Relaxed structures from a DFT study of Sn on Si's site at the C core of the Frank partial of vacancy type in SiC (P63mc)

They can include metastable forms and reference structures, such as a clean host or a free molecule. Learned potentials proposed many of the starting structures, and made any amorphous part.

The defect in the dipole's cell (C360Si359Sn, charge +2), relaxed in r2SCAN:
720
Lattice="15.9459 -19.0004 0.0069 16.0182 19.0004 0.1043 0 0 12.3107" pbc="T T T"
C 17.71 -11.625 0.033
C 15.938 -9.072 0.034
C 14.21 -6.496 0.037
Si 21.257 -10.864 0.056
C 21.253 -8.984 0.06
Si 19.474 -8.424 0.054
Si 24.8 -8.035 0.068
C 19.487 -6.54 0.071
Si 15.995 -5.932 0.06
Si 21.241 -5.859 0.076
C 16.049 -4.062 0.088
C 21.26 -3.995 0.093
Si 12.594 -3.363 0.069
Si 17.812 -3.437 0.1
C 17.892 -1.564 0.136
C 12.764 -1.537 0.136
Si 16.158 -0.939 0.136
Si 21.364 -0.91 0.146
C 8.983 2.853 0.118
C 14.289 3.404 0.14
C 19.485 3.424 0.147
Si 10.744 3.751 0.131
Si 21.242 3.992 0.143
Si 16.031 4.057 0.137
C 10.684 5.601 0.107
Si 7.106 5.771 0.07
C 16.005 5.929 0.115
C 21.268 5.853 0.106
Si 12.459 6.376 0.109
Si 17.767 6.573 0.111
C 7.121 7.666 0.069
C 12.466 8.251 0.093
C 17.765 8.466 0.091
Si 10.66 8.686 0.085
Si 15.989 9.079 0.09
C 10.663 10.564 0.068
Si 11.083 -0.901 0.154
C 11.096 0.894 0.211
C 16.133 0.927 0.167
Si 14.403 1.546 0.167
Si 19.538 1.553 0.209
C 21.273 0.919 0.296
Si 9.315 1.032 0.284
Sn 6.312 0.352 1.267
Si 8 -5.271 1.439
C 8.062 -3.372 1.352
C 25.252 0.465 1.352
C 16.765 -16.745 1.509
C 13.222 -14.036 1.516
Si 15.017 -13.483 1.534
C 9.726 -11.102 1.52
Si 13.282 -10.827 1.542
C 7.948 -8.394 1.496
Si 11.523 -8.166 1.533
C 11.54 -6.286 1.54
C 6.181 -5.673 1.482
C 2.616 -2.914 1.472
Si 4.433 -2.324 1.456
Si 24.23 -1.101 1.542
C 4.314 -0.404 1.462
Si 0.761 0.331 1.475
Si 27.173 0.533 1.493
C 6.318 2.53 1.544
Si 2.636 2.897 1.52
C 18.603 -14.185 1.552
Si 20.383 -13.482 1.575
C 15.037 -11.567 1.554
C 20.393 -11.566 1.59
Si 18.598 -10.98 1.576
C 18.599 -9.086 1.588
C 13.271 -8.937 1.553
C 23.925 -8.742 1.606
Si 16.831 -8.453 1.579
Si 22.12 -8.295 1.602
C 16.852 -6.566 1.598
C 22.122 -6.43 1.612
Si 18.618 -5.932 1.611
Si 13.359 -5.849 1.577
Si 23.869 -5.705 1.604
C 18.657 -4.061 1.635
C 13.427 -3.999 1.612
C 23.848 -3.887 1.6
Si 15.211 -3.426 1.631
Si 20.406 -3.4 1.639
Si 9.894 -3.091 1.559
Si 25.5 -2.973 1.597
C 29.107 -2.933 1.578
C 30.877 -0.303 1.568
C 27.353 2.522 1.577
Si 29.171 3.03 1.596
Si 8.038 3.366 1.629
Si 23.868 3.801 1.58
C 8.031 5.245 1.623
C 23.924 5.647 1.592
Si 25.745 6 1.608
Si 9.777 6.111 1.639
Si 20.41 6.51 1.642
C 9.796 7.985 1.626
Si 7.98 8.385 1.61
C 15.12 8.422 1.633
C 20.414 8.393 1.623
Si 23.99 8.715 1.608
Si 13.328 8.942 1.629
Si 18.653 9.079 1.627
C 13.318 10.84 1.611
C 18.642 10.982 1.612
Si 11.511 11.3 1.605
Si 22.206 11.408 1.605
Si 16.855 11.632 1.609
C 11.497 13.214 1.594
C 16.839 13.553 1.594
Si 13.216 14.088 1.589
Si 18.633 14.167 1.59
Si 14.963 16.756 1.575
C 15.314 -1.562 1.674
C 20.5 -1.541 1.679
C 10.126 -1.265 1.711
Si 13.599 -0.931 1.684
Si 18.744 -0.935 1.682
C 13.584 0.913 1.716
C 18.696 0.929 1.738
Si 11.858 1.498 1.739
Si 16.962 1.562 1.711
C 11.674 3.308 1.681
C 16.889 3.437 1.681
C 22.084 3.362 1.687
Si 13.413 3.988 1.676
Si 18.637 4.057 1.682
C 13.366 5.836 1.653
C 18.634 5.933 1.654
Si 15.124 6.537 1.651
C 8.947 -0.313 1.837
Si 22.163 1.518 1.875
C 7.714 -0.777 2.339
Si 24.47 1.277 2.836
Si 7.275 -2.617 2.873
C 14.025 -16.689 3.028
Si 15.85 -16.089 3.047
Si 8.857 -7.876 3.034
C 8.857 -5.98 3.003
Si 5.33 -4.947 3.019
C 5.393 -2.964 2.988
C 1.685 -0.317 3.025
Si 3.51 0.323 3.031
C 15.9 -14.166 3.071
Si 17.694 -13.54 3.09
Si 12.371 -13.299 3.057
C 17.711 -11.626 3.109
C 12.38 -11.387 3.077
Si 15.935 -10.965 3.098
Si 21.257 -10.865 3.134
Si 10.635 -10.58 3.062
C 15.938 -9.072 3.112
C 21.253 -8.984 3.137
C 10.607 -8.69 3.068
Si 14.183 -8.373 3.1
Si 19.474 -8.424 3.132
Si 24.799 -8.035 3.146
C 14.209 -6.496 3.118
C 19.486 -6.54 3.148
C 24.802 -6.167 3.142
Si 15.994 -5.933 3.139
Si 10.689 -5.614 3.08
Si 26.522 -5.266 3.139
C 10.756 -3.753 3.115
Si 22.996 -3.312 3.138
C 26.494 -3.338 3.133
Si 28.153 -2.333 3.111
C 23.159 -1.417 3.112
C 28.047 -0.269 3.055
Si 29.937 0.358 3.098
C 3.567 2.256 3.059
Si 5.354 2.992 3.102
C 24.688 3.095 3.099
Si 26.532 3.325 3.123
C 5.357 4.922 3.121
C 26.592 5.247 3.145
Si 23.067 6.328 3.141
C 7.121 7.665 3.15
C 23.072 8.203 3.146
C 10.663 10.563 3.146
C 21.306 10.848 3.146
Si 14.173 11.552 3.147
Si 19.542 11.59 3.147
C 14.147 13.494 3.131
C 19.542 13.52 3.131
Si 15.926 14.188 3.13
C 15.898 16.119 3.117
Si 17.717 16.752 3.117
Si 21.241 -5.859 3.153
C 16.047 -4.062 3.17
C 21.26 -3.995 3.17
Si 12.594 -3.367 3.155
Si 17.811 -3.437 3.18
C 17.889 -1.564 3.217
C 12.761 -1.54 3.229
Si 16.155 -0.939 3.221
Si 21.365 -0.91 3.224
C 8.956 2.836 3.187
C 14.287 3.402 3.22
C 19.486 3.424 3.225
Si 10.735 3.744 3.209
Si 21.242 3.992 3.221
Si 16.03 4.056 3.216
C 10.678 5.596 3.185
Si 7.105 5.769 3.155
C 16.004 5.928 3.194
C 21.269 5.853 3.183
Si 12.456 6.374 3.188
Si 17.766 6.573 3.189
C 12.465 8.249 3.171
C 17.765 8.466 3.169
Si 10.659 8.686 3.164
Si 21.319 8.954 3.157
Si 15.989 9.079 3.169
C 15.973 10.982 3.152
Si 11.078 -0.913 3.257
C 11.045 0.883 3.279
C 16.128 0.927 3.25
Si 14.397 1.544 3.252
Si 19.539 1.553 3.288
C 21.274 0.919 3.374
Si 9.247 1.008 3.367
C 25.253 0.464 4.429
Si 7.998 -5.283 4.527
C 8.057 -3.39 4.452
C 2.638 -2.887 4.547
Si 4.468 -2.287 4.539
C 16.757 -16.744 4.585
C 18.599 -14.181 4.63
C 13.222 -14.036 4.594
Si 15.017 -13.483 4.611
C 15.037 -11.567 4.632
C 9.726 -11.102 4.598
Si 13.282 -10.827 4.62
C 13.271 -8.937 4.632
C 7.947 -8.393 4.577
Si 11.522 -8.165 4.614
C 11.538 -6.285 4.626
C 6.179 -5.675 4.562
Si 9.877 -3.078 4.649
Si 24.231 -1.101 4.619
C 4.424 -0.331 4.592
C 30.864 -0.303 4.644
Si 0.737 0.332 4.552
Si 27.174 0.533 4.57
Si 2.626 2.902 4.598
Si 20.375 -13.467 4.656
C 20.389 -11.558 4.668
Si 18.595 -10.977 4.654
C 18.597 -9.084 4.665
C 23.925 -8.743 4.684
Si 16.83 -8.452 4.657
Si 22.12 -8.296 4.68
C 16.852 -6.565 4.677
C 22.122 -6.431 4.69
Si 18.618 -5.932 4.689
Si 13.358 -5.849 4.66
Si 23.869 -5.706 4.681
C 18.657 -4.061 4.714
C 13.423 -3.998 4.699
C 23.848 -3.887 4.678
Si 15.207 -3.426 4.714
Si 20.406 -3.4 4.717
Si 25.5 -2.974 4.674
C 29.105 -2.934 4.656
C 6.29 2.385 4.657
C 27.354 2.522 4.654
Si 29.171 3.029 4.673
Si 8.013 3.321 4.723
Si 23.869 3.801 4.658
C 8.018 5.217 4.701
C 23.925 5.647 4.67
C 13.362 5.833 4.73
C 18.634 5.934 4.731
Si 25.745 6 4.686
Si 9.771 6.1 4.719
Si 15.121 6.535 4.729
Si 20.41 6.51 4.72
C 9.793 7.979 4.704
Si 7.98 8.385 4.688
C 15.119 8.42 4.71
C 20.414 8.394 4.7
Si 23.99 8.715 4.687
Si 13.327 8.941 4.707
Si 18.653 9.08 4.704
C 13.318 10.839 4.688
C 18.644 10.983 4.689
Si 11.51 11.3 4.683
Si 22.204 11.407 4.683
Si 16.859 11.636 4.686
C 11.496 13.213 4.672
C 16.847 13.561 4.671
Si 13.215 14.088 4.666
Si 18.644 14.181 4.667
Si 14.959 16.756 4.651
C 15.303 -1.56 4.759
C 20.5 -1.541 4.757
C 10.038 -1.239 4.8
Si 13.584 -0.931 4.775
Si 18.744 -0.935 4.761
C 13.556 0.913 4.792
C 18.697 0.929 4.816
Si 11.818 1.49 4.822
Si 16.962 1.562 4.789
C 11.663 3.301 4.757
C 16.89 3.438 4.758
C 22.084 3.363 4.764
Si 13.406 3.984 4.753
Si 18.638 4.058 4.759
C 8.837 -0.223 4.881
Si 6.097 0.483 5.016
Si 22.165 1.518 4.952
C 7.521 -0.693 5.208
Si 7.229 -2.577 5.923
Si 24.471 1.277 5.913
C 14.022 -16.689 6.106
Si 15.846 -16.088 6.126
C 15.898 -14.165 6.149
Si 12.371 -13.299 6.135
Si 10.634 -10.579 6.141
C 10.604 -8.688 6.147
Si 8.854 -7.871 6.117
C 8.851 -5.971 6.09
Si 5.325 -4.946 6.098
C 5.374 -2.967 6.067
C 1.647 -0.316 6.093
C 28.045 -0.269 6.134
Si 3.44 0.327 6.114
C 3.542 2.267 6.143
Si 17.691 -13.538 6.169
C 17.71 -11.624 6.188
C 12.379 -11.387 6.155
Si 15.935 -10.964 6.176
Si 21.257 -10.865 6.213
C 15.938 -9.072 6.19
C 21.254 -8.984 6.215
Si 14.183 -8.372 6.178
Si 19.474 -8.424 6.21
Si 24.799 -8.036 6.223
C 14.209 -6.496 6.197
C 19.487 -6.54 6.226
C 24.802 -6.167 6.22
Si 15.994 -5.932 6.217
Si 21.242 -5.859 6.231
Si 10.682 -5.601 6.163
Si 26.522 -5.267 6.217
C 16.048 -4.062 6.248
C 21.261 -3.995 6.248
C 10.737 -3.733 6.202
Si 12.578 -3.358 6.238
Si 22.997 -3.312 6.215
C 26.493 -3.338 6.211
Si 28.152 -2.333 6.189
C 23.16 -1.417 6.189
Si 29.932 0.358 6.178
Si 5.33 3.022 6.189
C 24.688 3.095 6.177
Si 26.532 3.325 6.201
C 5.347 4.935 6.194
C 26.592 5.246 6.222
Si 7.103 5.766 6.232
Si 23.067 6.328 6.219
C 7.121 7.663 6.225
C 12.464 8.248 6.249
C 23.072 8.203 6.224
C 17.765 8.466 6.246
Si 10.658 8.683 6.241
Si 21.318 8.954 6.235
Si 15.989 9.079 6.245
C 10.662 10.562 6.224
C 21.305 10.849 6.225
C 15.974 10.983 6.228
Si 14.173 11.552 6.224
Si 19.541 11.59 6.225
C 14.147 13.493 6.207
C 19.539 13.52 6.209
Si 15.926 14.188 6.206
C 15.895 16.118 6.192
Si 17.71 16.755 6.191
Si 17.81 -3.437 6.257
C 17.888 -1.564 6.295
C 12.714 -1.528 6.311
Si 16.153 -0.937 6.298
Si 21.366 -0.91 6.301
C 16.122 0.928 6.323
Si 14.388 1.546 6.325
C 8.949 2.836 6.27
C 14.285 3.403 6.294
C 19.487 3.424 6.302
Si 10.723 3.74 6.288
Si 21.243 3.992 6.298
Si 16.029 4.056 6.292
C 10.675 5.594 6.263
C 16.003 5.928 6.271
C 21.269 5.853 6.261
Si 12.453 6.372 6.266
Si 17.766 6.573 6.266
Si 11.009 -0.907 6.351
C 11.004 0.886 6.372
Si 19.541 1.554 6.365
C 21.275 0.919 6.452
Si 9.195 1 6.492
C 8.017 -3.329 7.526
Si 6.082 0.435 7.503
C 25.252 0.465 7.507
C 6.174 -5.671 7.639
Si 7.983 -5.248 7.604
C 2.621 -2.894 7.622
Si 4.44 -2.289 7.615
C 4.351 -0.333 7.635
Si 0.733 0.333 7.637
Si 27.172 0.533 7.648
C 16.751 -16.743 7.667
C 18.595 -14.178 7.711
C 13.221 -14.036 7.672
Si 15.016 -13.482 7.689
Si 20.374 -13.471 7.74
C 15.036 -11.567 7.71
C 20.39 -11.559 7.748
C 9.725 -11.103 7.676
Si 18.596 -10.977 7.733
Si 13.281 -10.826 7.698
C 18.598 -9.085 7.743
C 13.269 -8.936 7.71
Si 16.831 -8.452 7.735
C 7.945 -8.393 7.654
Si 11.521 -8.162 7.691
C 11.536 -6.28 7.701
Si 13.357 -5.846 7.736
Si 9.838 -3.039 7.736
C 29.104 -2.934 7.733
Si 24.231 -1.101 7.697
C 30.861 -0.304 7.726
C 6.269 2.395 7.72
C 27.353 2.522 7.732
Si 2.617 2.906 7.684
Si 23.869 3.801 7.736
C 23.925 5.647 7.747
C 11.496 13.213 7.749
C 16.842 13.559 7.748
Si 13.215 14.087 7.744
Si 18.637 14.177 7.745
Si 14.958 16.755 7.729
C 23.925 -8.744 7.762
Si 22.12 -8.295 7.758
C 16.854 -6.566 7.753
C 22.123 -6.431 7.767
Si 18.619 -5.933 7.766
Si 23.869 -5.706 7.759
C 18.659 -4.061 7.79
C 13.42 -3.995 7.773
C 23.848 -3.887 7.755
Si 15.204 -3.424 7.789
Si 20.407 -3.4 7.794
Si 25.5 -2.974 7.752
C 15.294 -1.558 7.831
C 20.501 -1.541 7.833
Si 13.572 -0.927 7.846
Si 18.746 -0.935 7.836
Si 29.17 3.029 7.752
Si 8.005 3.32 7.801
C 11.665 3.304 7.831
C 16.89 3.439 7.834
C 22.084 3.362 7.842
Si 13.405 3.985 7.829
Si 18.638 4.058 7.836
C 8.014 5.219 7.779
C 13.363 5.834 7.807
C 18.634 5.934 7.808
Si 25.745 6 7.763
Si 9.77 6.099 7.797
Si 15.121 6.536 7.806
Si 20.41 6.51 7.797
C 9.793 7.978 7.781
Si 7.979 8.383 7.766
C 15.119 8.421 7.788
C 20.413 8.394 7.778
Si 23.99 8.715 7.765
Si 13.327 8.941 7.784
Si 18.653 9.08 7.781
C 13.318 10.839 7.765
C 18.642 10.982 7.765
Si 11.51 11.299 7.76
Si 22.204 11.41 7.761
Si 16.857 11.635 7.764
C 9.951 -1.198 7.909
C 13.555 0.917 7.864
C 18.697 0.93 7.891
Si 11.816 1.491 7.901
Si 16.963 1.564 7.862
Si 22.164 1.518 8.03
C 8.741 -0.088 8.096
C 7.264 -0.546 8.575
Si 7.174 -2.506 9.004
Si 24.47 1.277 8.992
C 5.346 -2.988 9.141
C 14.021 -16.689 9.186
Si 15.844 -16.087 9.206
C 15.897 -14.165 9.228
Si 17.689 -13.538 9.249
Si 12.371 -13.298 9.213
C 12.378 -11.386 9.232
Si 10.633 -10.578 9.218
C 10.603 -8.687 9.222
Si 8.853 -7.865 9.19
C 8.848 -5.964 9.158
Si 10.679 -5.593 9.233
Si 5.316 -4.947 9.173
C 1.663 -0.315 9.174
C 28.043 -0.27 9.212
Si 3.474 0.329 9.181
C 3.544 2.263 9.22
C 17.709 -11.624 9.266
Si 15.934 -10.964 9.254
Si 21.257 -10.863 9.291
C 15.938 -9.072 9.267
C 21.254 -8.983 9.293
Si 14.183 -8.372 9.254
Si 19.474 -8.424 9.287
Si 24.799 -8.036 9.301
C 14.211 -6.496 9.271
C 19.487 -6.54 9.303
C 24.802 -6.167 9.297
Si 15.995 -5.932 9.293
Si 21.242 -5.859 9.308
Si 26.522 -5.267 9.295
C 16.05 -4.063 9.321
C 21.261 -3.995 9.325
C 10.732 -3.724 9.268
Si 12.575 -3.353 9.31
Si 17.812 -3.437 9.332
Si 22.997 -3.312 9.293
C 26.493 -3.339 9.289
Si 28.152 -2.334 9.267
C 23.16 -1.417 9.267
Si 29.93 0.358 9.257
C 8.971 2.856 9.347
Si 5.342 2.984 9.256
C 24.688 3.095 9.255
Si 26.532 3.325 9.279
C 5.351 4.918 9.273
C 26.592 5.246 9.3
C 10.68 5.598 9.34
Si 7.101 5.762 9.311
C 16.004 5.929 9.348
C 21.268 5.853 9.339
Si 23.067 6.328 9.297
Si 12.455 6.375 9.343
Si 17.767 6.573 9.344
C 7.121 7.661 9.304
C 23.071 8.202 9.302
C 12.465 8.25 9.326
C 17.765 8.466 9.324
Si 10.658 8.683 9.318
Si 21.318 8.955 9.313
Si 15.989 9.079 9.323
C 10.663 10.562 9.301
C 21.304 10.849 9.302
C 15.973 10.983 9.306
Si 14.173 11.552 9.301
Si 19.538 11.588 9.302
C 14.147 13.494 9.285
C 19.532 13.514 9.286
Si 15.925 14.188 9.285
C 15.895 16.119 9.27
Si 17.71 16.755 9.271
C 17.891 -1.564 9.368
C 12.711 -1.524 9.382
Si 11.005 -0.892 9.418
Si 16.157 -0.937 9.368
Si 21.366 -0.91 9.379
C 16.128 0.928 9.395
Si 14.396 1.548 9.395
Si 19.54 1.554 9.441
C 14.288 3.405 9.369
C 19.486 3.424 9.38
Si 10.729 3.746 9.364
Si 21.242 3.992 9.376
Si 16.03 4.057 9.369
C 11.041 0.9 9.465
C 21.274 0.919 9.529
Si 9.234 1.021 9.545
Si 6.289 0.275 10.46
C 8.021 -3.338 10.589
C 25.252 0.465 10.586
C 16.755 -16.744 10.744
C 13.221 -14.036 10.75
C 7.945 -8.393 10.729
C 6.174 -5.672 10.715
Si 7.985 -5.246 10.673
C 2.625 -2.894 10.702
Si 4.451 -2.301 10.682
C 4.46 -0.341 10.663
Si 0.736 0.331 10.708
Si 27.173 0.533 10.727
C 18.597 -14.18 10.787
Si 15.016 -13.482 10.768
Si 20.373 -13.466 10.807
C 15.036 -11.567 10.788
C 20.388 -11.556 10.822
C 9.725 -11.102 10.753
Si 18.595 -10.976 10.81
Si 13.281 -10.826 10.775
C 18.597 -9.084 10.821
C 13.27 -8.936 10.786
C 23.925 -8.742 10.839
Si 16.831 -8.452 10.812
Si 22.12 -8.295 10.835
Si 11.522 -8.163 10.764
C 16.853 -6.565 10.83
C 22.122 -6.43 10.845
C 11.539 -6.283 10.769
Si 18.618 -5.932 10.844
Si 13.359 -5.847 10.808
Si 23.869 -5.706 10.837
C 13.426 -3.998 10.84
C 23.848 -3.887 10.833
Si 9.845 -3.049 10.807
Si 25.5 -2.973 10.83
C 29.105 -2.934 10.811
Si 24.23 -1.101 10.775
C 30.862 -0.304 10.801
C 6.318 2.324 10.759
C 27.353 2.522 10.81
Si 2.624 2.901 10.757
Si 29.17 3.029 10.831
Si 23.868 3.801 10.813
C 23.924 5.647 10.825
Si 25.745 6 10.841
Si 7.98 8.384 10.843
Si 23.99 8.716 10.841
C 13.318 10.84 10.843
C 18.642 10.98 10.844
Si 11.511 11.3 10.838
Si 22.204 11.411 10.838
Si 16.857 11.634 10.842
C 11.496 13.214 10.827
C 16.842 13.558 10.826
Si 13.215 14.088 10.821
Si 18.638 14.175 10.823
Si 14.959 16.755 10.807
C 18.658 -4.061 10.867
Si 15.21 -3.425 10.861
Si 20.407 -3.4 10.871
C 15.31 -1.56 10.9
C 20.501 -1.541 10.91
Si 13.594 -0.926 10.908
Si 18.746 -0.935 10.913
C 13.585 0.918 10.94
Si 16.962 1.563 10.939
Si 8.023 3.315 10.864
C 11.676 3.313 10.909
C 16.89 3.438 10.912
C 22.083 3.362 10.92
Si 13.413 3.99 10.906
Si 18.637 4.058 10.914
C 8.019 5.217 10.858
C 13.367 5.837 10.885
C 18.634 5.934 10.886
Si 9.773 6.101 10.873
Si 15.124 6.537 10.883
Si 20.41 6.51 10.875
C 9.794 7.98 10.86
C 15.12 8.422 10.865
C 20.413 8.394 10.856
Si 13.328 8.942 10.861
Si 18.652 9.079 10.859
C 9.993 -1.213 10.99
C 18.697 0.929 10.968
Si 11.858 1.503 10.966
Si 22.163 1.518 11.108
C 8.799 -0.156 11.204
C 7.383 -0.647 11.625
Si 7.206 -2.553 12.084
Si 24.47 1.277 12.07
C 8.855 -5.972 12.229
C 5.357 -2.987 12.223
C 1.677 -0.319 12.231
Si 3.496 0.316 12.226
C 14.024 -16.689 12.264
Si 15.849 -16.089 12.283
C 15.899 -14.166 12.306
Si 17.693 -13.54 12.325
Si 12.371 -13.298 12.29
C 12.379 -11.386 12.31
Si 15.935 -10.964 12.332
Si 10.634 -10.579 12.295
C 10.605 -8.688 12.298
Si 14.183 -8.373 12.331
Si 8.855 -7.87 12.265
Si 10.688 -5.608 12.304
Si 5.32 -4.951 12.251
C 10.755 -3.747 12.331
Si 28.153 -2.333 12.345
C 23.159 -1.417 12.345
C 28.047 -0.269 12.291
Si 29.937 0.358 12.335
C 3.566 2.255 12.29
Si 5.357 2.999 12.291
C 24.687 3.095 12.333
C 5.355 4.926 12.328
C 15.896 16.118 12.348
Si 17.713 16.749 12.346
C 24.802 -6.167 12.375
Si 26.522 -5.266 12.373
Si 22.996 -3.312 12.371
C 26.494 -3.338 12.367
Si 26.532 3.325 12.356
C 26.592 5.247 12.378
Si 23.067 6.328 12.374
C 23.072 8.202 12.379
Si 21.318 8.955 12.39
C 21.305 10.849 12.38
C 15.973 10.981 12.383
Si 14.173 11.552 12.379
Si 19.539 11.587 12.379
C 14.146 13.493 12.363
C 19.534 13.512 12.364
Si 15.925 14.186 12.363
